formula & case & method & remark & log10 of the reaction probability per collision from the gas (300 °C, if the layer doesn't block it) \\
\hline
bond cleavage in N$_{2}$H$_{4}$* to yield NH$_{2}$NH* and H* on Ru(0001) with an acetylacetonate adlayer of 2.5 ligands nm⁻² & 1.59 nm² cell, acac: acetylacetonate & harmonic transition-state theory on optB88-vdW//rev-vdW-DF2 & the same calculation in rev-vdW-DF2 missed its lab check on clean surfaces' barriers; the barrier may be too high, as the path starts above the reactants' lowest state; any barrier to entering the layer is left out & 0.0 \\